First-principles data

Within optB88-vdW//rev-vdW-DF2, the reaction Sc(Me-amd)Cp2* → Sc(Me-amd)(Cp)* + (Cp)* on Al/Sc-terminated Al3Sc(111) precovered with 2.5 CH3CH(CH2)CH3 per nm² (2.03 nm² cell, Me-amd: N,N'-dimethylacetamidinate) (remark: the same calculation in rev-vdW-DF2 missed its lab check on clean surfaces' barriers; the barrier may be far too high, as the path may not begin at the reactant's lowest pose; the barrier may be far too high, as the top wasn't joined to the reactant; any barrier to entering the layer is left out; no saddle, as the path falls straight to the products) is found to have a barrier along the proposed path, relative to the gas-phase reactant of -0.32 eV.

Within r2SCAN+rVV10//rev-vdW-DF2, the reaction WF6* → WF5* + F* on Si-terminated tetragonal WSi2(112) precovered with 14.5 F per nm² (1.24 nm² cell) (remark: the same calculation in rev-vdW-DF2 missed its lab check on clean surfaces' barriers; the barrier may be too high, as the path starts above the reactants' lowest state; the surface itself rearranges; counts from the reactant's rearranged layer; the top may be too high, as its layer is in a higher form than the reactant's; may include a further rebuilding of the surface; no saddle, and the path may rise further) is found to have a barrier along the proposed path, relative to the gas-phase reactant of 0.84 eV.

the reaction Co(CO)3(NO)* → Co(CO)2(NO)* + CO* on Co/Si-terminated CoSi(100) precovered with 4.3 I per nm² (1.17 nm² cell) was studied in r2SCAN+rVV10//rev-vdW-DF2 (remark: the same calculation in rev-vdW-DF2 missed its lab check on clean surfaces' barriers; the barrier may be far too high, as the top wasn't joined to the reactant; any barrier to entering the layer is left out; no saddle, as the path falls straight to the products; the slab's lower magnetic state isn't used), where its barrier along the proposed path, relative to the gas-phase reactant equals -1.51 eV.

RhH(CO)₄(a) → RhH(CO)₃(a) + CO(a) on Rh(111) precovered with 6.0 × 10¹⁴ NH/cm² (periodic surface cell of 1.01 square nanometres) was studied in optB88-vdW//rev-vdW-DF2 (remark: the same calculation in rev-vdW-DF2 missed its lab check on clean surfaces' barriers; no saddle, as the path falls straight to the products), where its barrier along the proposed path, relative to the gas-phase reactant equals -2.83 eV.

the reaction Ru(dmbd)(CO)3* → Ru(dmbd)(CO)2* + CO* on Ru(10-15) precovered with 5.9 CO per nm² (1.69 nm² cell, dmbd: 2,3-dimethylbutadiene) was studied in RPBE//rev-vdW-DF2 (remark: any barrier to entering the layer is left out; no saddle, and the path may rise further), where its barrier along the proposed path, relative to the gas-phase reactant equals -0.14 eV.

the elementary step AlI₃* → AlI₂* + I* on the Al/Ni-terminated NiAl(110) surface precovered by 1.2 iPr-amd nm⁻² (1.64 nm² cell, iPr-amd: N,N'-diisopropylacetamidinate) was studied in RPBE//rev-vdW-DF2 (remark: no saddle was found on the path; the top lies below the separated reactants or products), where its barrier along the proposed path, relative to the gas-phase reactant equals 0.17 eV.